{"compound": "δ-Ni2Al3", "method": "MEAM (force field)", "volume [Å³ per atom]": 14}
{"compound": "TiSn3S8", "space_group": "R-3m", "system": "neutral Sn vacancy, 24-atom cell, from the pure elements", "method": "LDA", "remark": "doubtful: it includes the strain energy of another functional's geometry", "formation energy [eV]": 1.9}
{"compound": "Sr2HfO4", "space_group": "Pbam", "system": "Ca substituting for Sr, 1 in 8", "method": "PBE", "substitution energy [eV]": -0.3}
{"compound": "WMo2S4Se2", "space_group": "P3m1", "system": "neutral vacancy on the molybdenum sublattice (next to 6 S), 36 atoms per supercell, pure elements as reference", "method": "rev-vdW-DF2", "formation energy [eV]": 6.6}
{"compound": "In2Ga4As5Sb", "space_group": "P3m1", "method": "r2SCAN", "calculated gap between filled and empty levels [eV]": 0.040}
{"compound": "RuFe2Ni", "space_group": "P4/mmm", "system": "(110) surface, 8.4 Å film", "method": "PBE", "density of states within about 0.2 eV of the Fermi level [states/eV per atom]": 1.414, "spin polarisation near the Fermi level [%]": 0.25, "largest spin moment on one atom [μB]": 2.916}
{"compound": "Ga6PAs5", "space_group": "P3m1", "system": "neutral As vacancy (site 5 of 5), 36-atom cell", "method": "PBEsol", "remark": "doubtful", "net spin moment of the cell [μB]": 0.247, "largest spin moment on one atom [μB]": 0.028}
{"compound": "ordered Sc0.5Ga0.25Al0.25N", "space_group": "R3m", "system": "neutral scandium-on-gallium antisite defect, 32 atoms per supercell, pure elements as reference", "method": "r2SCAN+rVV10", "remark": "doubtful: it includes the strain energy of another functional's geometry", "formation energy [eV]": -3.9}